At the r2SCAN on r2SCAN+rVV10 geometries level, an Al atom (in C4H10AlO3; bonded to 2 C and O, and to 2 O of the surface) of the adsorbed product of the step O-AlEt2* + O3 → O-AlEt(CH2CH2-OOOH)* (earlier: AlEt3 monomer binds at O-H and loses Et as C2H6) on hydroxylated α-Al2O3(0001), with 15.3 bridging OH per nm² (coverage 0.73 per nm²) (remark: the product may have lower forms) shows an initial-state Bader charge of Al (no core hole) of 2.39 e, a Bader charge on Al in the core-hole state, including the charge of the hole of 2.56 e and an increase in the adsorbate's Bader electron population with the core hole (an overestimate of the charge transfer) of 0.26.
At the r2SCAN on r2SCAN+rVV10 geometries level, a surface Al atom (bonded to 9 Al, and to C of the adsorbate; 0.1 Å above the adsorbate-free surface's top heavy atom; one of 2 alike) beside the adsorbed product of the step W(CO)5* → W(CO)4* + CO* (earlier: W(CO)6 dissociates at its bond to CO) on bare Al(111) slab (adsorbate coverage of 0.91 per nm²) (remark: the product may have lower forms) shows an initial-state Bader charge of Al (no core hole) of 0.56 e, a Bader charge on Al in the core-hole state, including the charge of the hole of -0.79 e and a range (max − min) of Al 2p3/2 shifts over like atoms in the initial-state approximation of 0.09 eV.